DFT results

- Si [Fd-3m], interstitial Mg at the perfect 60° dislocation, Burgers vector 1/2⟨110⟩, line along ⟨110⟩, glide plane (111), core structure: glide set, with a 5/7 ring and its core atoms paired along the line, one defect per 15.4 Å of line: r2SCAN meta-GGA shortest interatomic distance from Mg in the bulk crystal (charge state +2) 2.50 angstrom, net charge on the magnesium atom from Löwdin population analysis, for the bulk defect with total charge +2 1.61 e